Computed values

formula; symmetry; system; functional; theoretical band gap [eV]
Zr3CoNi2Si3 (zirconium cobalt nickel silicide); P-62m; -; HSE06; 0.00
Cu-Al compound Cu2Al7; P-31m; on the lattice of Ag2Al7; HISS; 0.00
Tl3NbO4 (thallium niobium oxide); Imm2; at 2 GPa; RS-DDH; 3.41
Ba-La-Ga compound BaLa2Ga3; P4/mmm; -; r²SCAN+SOC; 0.00
TaVN2; Pmma; -; LDA (VWN); 0.00
Fe-Ga compound Fe5Ga; Cmmm; +1.6% biaxial strain in the (001) plane; PBEsol; 0.00
Cs2SiS3; C2/m; -2.25% uniaxial strain along [010], other dimensions held; SCAN0; 4.97
La2Mg2Sb2N; I4/mmm; -; LDA; 0.00